crystal & symmetry & case & theory & remark & E_f [eV] \\
\hline
LiOH & P4/nmm & neutral missing H atom, relative to the pure elements, supercell of 24 atoms & N12 & doubtful: it includes the strain energy of another functional's geometry & 3.05 \\
BiRhBr6 & - & neutral Rh vacancy in a sheet, 32-atom cell, from the pure elements & r2SCAN & - & 3.66 \\
Ti3TaAl2N2 & P3m1 & neutral interstitial N, relative to the pure elements, supercell of 32 atoms & PET-OMat-S (machine-learned potential) & - & -0.95 \\
Sn2Ge3SeTe4 & Cm & neutral missing Te atom (site 1 of 4), relative to the pure elements, supercell of 30 atoms & rev-vdW-DF2 & doubtful: it includes the strain energy of another functional's geometry & 2.40 \\
La2Ag3Zn4In & P-4m2 & neutral Ag vacancy (4-fold site), 30-atom cell, from the pure elements & optPBE-vdW & doubtful: it includes the strain energy of another functional's geometry & 0.92 \\
YSc2Ga3N6 & C2/m & neutral N vacancy (site 2 of 2), 36-atom cell, from the pure elements & HSE06 & doubtful: it includes the strain energy of another functional's geometry & 3.69 \\
Ta4W3Mo4 & C2/m & neutral missing W atom (next to 4 Mo, 2 Ta and 2 W), relative to the pure elements, supercell of 44 atoms & r²SCAN+D3(BJ)-ATM & - & 4.37 \\
BaNi3Zn2 & P6/mmm & neutral missing Ba atom, relative to the pure elements, supercell of 36 atoms & LDA & doubtful: it includes the strain energy of another functional's geometry & 2.85 \\
ZrNb3V8 & P3m1 & neutral missing Nb atom (next to 4 Nb and 12 V), relative to the pure elements, supercell of 36 atoms & r²SCAN+D3(BJ) & - & 6.05 \\
Ba5Au2O8 & I4/mmm & neutral interstitial O, relative to the pure elements, supercell of 30 atoms & mBEEF & - & 0.56 \\
Zr6MnSi2 & P31m & neutral missing Si atom, relative to the pure elements, supercell of 27 atoms & SevenNet-l3i5 (machine-learned potential) & - & 2.95 \\
KNiRhCl6 & P312 & neutral interstitial Ni, relative to the pure elements, supercell of 27 atoms & PET-OMat-S (machine-learned potential) & - & 1.68 \\
Cs2U2O7 & C2/m & neutral missing O atom (4-fold site), relative to the pure elements, supercell of 33 atoms & HSE06 & doubtful: it includes the strain energy of another functional's geometry & 4.08 \\
ordered Hf0.5Zr0.5Ni2 & F-43m & neutral missing Hf atom, relative to the pure elements, supercell of 24 atoms & MS-B86bl & doubtful: it includes the strain energy of another functional's geometry & 0.89 \\
SrAg2Al5 & Immm & neutral missing Sr atom, relative to the pure elements, supercell of 32 atoms & r2SCAN & - & 3.06 \\
La2Pd4CuGa3 & P-4m2 & neutral Ga on the Pd site (site 2 of 3), relative to the pure elements, supercell of 30 atoms & PBEsol & - & 0.43 \\